Calculated properties

When monoclinic Nb₂O₅(100) grown on cubic Pt(111) is calculated with r2SCAN+rVV10 (remark: this method missed its lab check), the out-of-plane static permittivity of the film's bulk crystal is 39.3 and the bulk ε∞ of the film material along the surface normal is 5.78.